Simulation summary

| Compound | Case | Theory | Remark | Result |
|---|---|---|---|---|
| CCCCC adsorbed on Ni-terminated δ-Ni2Si(100) (axes b < a < c) | - | RPBE//rev-vdW-DF2 | the same calculation in rev-vdW-DF2 missed its lab check | formation energy referenced to gas-phase CH4 and H2 11.07 eV |
| SiH adsorbed on Si-terminated PtSi(011) (axes b < a < c) | - | RPBE//rev-vdW-DF2 | the same calculation in rev-vdW-DF2 missed its lab check | formation energy referenced to gas-phase SiH4 and H2 0.08 eV |
| HfCpNCl2 adsorbed on Hf/N-terminated HfN(100) | - | r2SCAN+rVV10//rev-vdW-DF2 | the same calculation in rev-vdW-DF2 missed its lab check; the program warned about an electronic state | ΔE_form, energy zero set by solid Hf and CH4, HCl, NH3 and H2 gases -1.40 eV |
| CHCHCCH on the (211) surface of rhodium | - | optB88-vdW//rev-vdW-DF2 | the same calculation in rev-vdW-DF2 missed its lab check | formation energy referenced to gas-phase CH4 and H2 3.68 eV |
| substitutional chlorine impurity (Cl_O) in an amorphous oxide of In and Ga in the atomic ratio 1:2 | at an O site with original Ga–O bond lengths of 1.86, 1.87 and 2.06 Å, EF at the CBM, referenced to ½Cl2 and ½O2 | HSE06 (relaxed in HSE06) | a learned potential made the glass; not checked against measurements; one site in one model; includes a lasting rearrangement of the glass | formation energy at charge +1 1.53 eV; formation energy at charge -1 3.10 eV |
| peroxide defect formed by hole self-trapping (charge state +2) in amorphous In-Ga-Zn-O (In:Ga:Zn = 3:1:1) | on atoms within a few Å of an O site at the top of the valence band, originally bonded to Zn at 1.93 Å, In at 2.15 Å, In at 2.22 Å, In at 2.26 Å, Fermi level at the conduction band minimum, against the perfect film | HSE06 (relaxed in HSE06) | a learned potential made the glass; not checked against measurements, and a related check on crystals missed; one site in one model | formation energy at charge +2 2.82 eV |
| cyclo[CCHCHCHCH] adsorbed on Al/Sc-terminated Al3Sc(111) precovered with 10.3 N per nm² | A = 1.16 nm² | RPBE//rev-vdW-DF2 | the same calculation in rev-vdW-DF2 missed its lab check on clean surfaces; the surface itself rearranges; may include a further rebuilding of the surface | formation energy referenced to gas-phase CH4 and H2 5.71 eV; adsorption energy difference from the bare surface (positive if weaker) -0.74 eV |
| CHCHCHCHCHO on the (111) surface of nickel | - | rev-vdW-DF2 | this method missed its lab check | formation energy E_f with respect to gaseous CH4, H2O and H2 4.95 eV |
| adsorbed CHCHCHC on Al-terminated θ-CuAl2(001) | - | RPBE//rev-vdW-DF2 | the same calculation in rev-vdW-DF2 missed its lab check | formation energy referenced to gas-phase CH4 and H2 5.87 eV |
| O vacancy that has trapped two H in amorphous In–Ga–Zn oxide of composition In:Ga:Zn = 2:3:1 | mean over sites, Fermi level at the conduction band minimum, against ½O2 and ½H2 | HSE06 hybrid DFT | a learned potential made the glass; not checked against measurements | formation energy at charge +2 2.98 eV; formation energy at charge 0 3.98 eV |
| interstitial N2 molecule in amorphous In-Ga-Zn oxide (In:Ga:Zn = 1:3:2) | next to a void, where at charge 0 it settles as molecular N2, both N atoms lacking metal bonds, Fermi level at the bottom of the conduction band, N2 gas as the reference state | DD-PBE0 | a learned potential made the glass; not checked against measurements; without dispersion; one site in one model | formation energy at charge 0 1.00 eV |
| SiHF2 on the (111) surface of iridium | - | r2SCAN+rVV10//rev-vdW-DF2 | the same calculation in rev-vdW-DF2 missed its lab check | formation energy E_f with respect to gaseous HF, SiH4 and H2 -4.10 eV |